Simulation summary

pristine (101) facet of anatase TiO$_2$, O atom (bonded to Ru; one of 2 alike) of intact adsorbed RuO4, surface coverage 0.86 nm⁻² / PBEsol ΔSCF on r²SCAN+rVV10 geometries (remark: not checked against measurements; less sure, as electrons probably drifted into a level that the hole pulls down) / E$_B$(O 1s) − E$_B$(O 1s, O bonded to Ru in RuO$_4$ gas): -1.53 eV
hydrogenated amorphous silicon carbide (SiC:H) with 42% H (modelled as Si40C44H60), reaction Si-Si + H2S → Si-SH + H-Si of one molecule with one Si-Si bond, at one 2.39 Å bond picked for a low product, with the attacked Si bonded to 2 C and 2 Si, and the leaving Si to 1 H, 2 C and 1 Si at angles of 98°, 116° and 116° to the bond / r²SCAN+rVV10 (remark: the glass is a bond-switching model) / zero-point energy correction to the pre-reaction complex energy (relative to the free gas and the empty glass): 0.08 eV / ZPE correction to the reaction energy (from the gas-phase molecule and pristine glass): 0.11 eV
Ru [P63/mmc], O-P pair (interstitial O and P on Ru's site), 96-site supercell, 2.98 Å apart, sharing 3 host neighbours, O beside 4 Ru / PBEsol on rescaled r²SCAN geometries (remark: not checked against measurements) / pair binding energy (positive when binding is favorable): -0.153 eV
undercoordinated O with one Hf neighbor near the interface of amorphous HfO$_2$ on monolayer WSe$_2$, 1.2 Å into the amorphous HfO2 from interface 1, total charge 0, reaction: O-H → bare O + H on a nearby anion / RPBE (remark: one path at one site in one model; not checked against measurements) / ΔE‡ (forward): 1.61 eV / backward barrier: 0.44 eV / total-energy change from initial to final state: 1.16 eV
fluorinated wurtzite ZnO(10-10), with 11.9 F per nm², ligand transfer F* + SiI(CH3)3 → I* + SiF(CH3)3, which hands I to a top Zn atom (originally bonded to 4 F and 1 O), 1.34 nm² cell / rev-vdW-DF2//r²SCAN+rVV10 (remark: r2SCAN+rVV10 missed its lab check on barriers; a higher saddle may lie on the way; the surface is metastable, as it has a lower form) / activation energy from the adsorbed state: 0.33 eV / transition state energy with respect to the separated reactants: -0.20 eV / transition-state energy relative to the adsorbed products: 1.49 eV
glassy Ga$_2$O$_3$, O atom (bonded to 3 Ga at 1.82 to 1.89 Å), pristine, quenched model 7 / r²SCAN with semicore states (remark: such values missed their lab check; a learned potential made the glass) / ¹⁷O NMR quadrupolar coupling parameter C_Q: 5.49 MHz
the aqueous equilibrium [V(H2O)6]³⁺ + C6H4O2²⁻ ⇌ [V(C6H4O2)(H2O)4]⁺ + 2 H2O, ligand, in any protonation state: catecholate / PBE0-D3(BJ)/SMD//B3LYP-D4 with no outer waters (remark: the same calculation in ωB97M-V/SMD missed its lab check; the method's mean absolute error on like measurements is 10.0 log units) / lg K for complex formation at 25 °C: 45.7
wurtzite gallium nitride [P6$_3$mc], manganese-fluorine pair (Mn$_{\mathrm{Ga}}$–F$_{\mathrm{i}}$), charge 0, spin 3/2, about Cs symmetry, nucleus: Mn with 1 F at 1.82 Å and 4 N at 1.92 to 2.02 Å, part of the defect and with the most spin / PBEsol on HSE06 geometries (remark: not checked against measurements; the sign means little, as η is near 1) / manganese-55 quadrupolar coupling constant: -47.8 MHz
V_Ga near the interface of Si$_3$N$_4$ on the polar faces of Al$_{0.25}$Ga$_{0.75}$N, 5.8 Å into the Al$_{0.25}$Ga$_{0.75}$N from interface 1, the metal face, (0001), of Al$_{0.25}$Ga$_{0.75}$N against Si$_3$N$_4$, site bonded to 4 N / HSE06 (remark: one site in one model; the defect moves or rebonds away from this site; this method missed its lab check) / +3/+2 CTL referenced to the VBM of amorphous Si$_3$N$_4$: 0.37 eV / trap depth below the conduction band of amorphous Si$_3$N$_4$, +3/+2 transition: 4.07 eV / E$_t$ − E$_v$ (+2/0), Al$_{0.25}$Ga$_{0.75}$N: 1.22 eV / thermodynamic transition level (+2/0), energy below the conduction band edge of Al$_{0.25}$Ga$_{0.75}$N: 2.50 eV / +2/0 CTL referenced to the VBM of amorphous Si$_3$N$_4$: 0.40 eV / trap depth below the conduction band of amorphous Si$_3$N$_4$, +2/0 transition: 4.05 eV
the reaction Co(CO)* → Co* + CO* on Si-terminated CoSi2(111) precovered with 2.7 Co per nm², 1.12 nm² cell / r²SCAN+rVV10//rev-vdW-DF2 (remark: the same calculation in rev-vdW-DF2 missed its lab check on clean surfaces' barriers; may include the slab's own magnetism; only an estimate, as no saddle converged) / ΔE$_a$,app (covered − clean), with gas-phase reference states: 0.23 eV
MgO [Fm-3m], Ti on Mg's site next to a vacancy of Mg, charge -1, spin 1/2, about Cs symmetry, nucleus: Ti with 6 O at 1.95 to 2.17 Å, part of the defect and with the most spin / r²SCAN on HSE06 geometries (remark: transition-metal guests' couplings missed their lab check; much of the isotropic part may be the PAW potential's error; the orbital term is left out, and may be large; in a test radical the isotropic part was over 25% off the all-electron value) / ⁴⁷Ti isotropic hyperfine coupling constant: 27.8 MHz
third saddle point along the reaction coordinate for Si–Ge cleavage by HF$_2$⁻ in water (SiGe modeled as a Si(GeH$_3$)(OH)F-GeH$_3$ cluster), 3 further explicit waters, etchant at 1 mol/L, associative path; at this point: H transfer / B3LYP-D4/C-PCM / interatomic distance r(Si-Ge) for the bond to the departing group: 4.153 Å / imaginary frequency magnitude: 1102 1/cm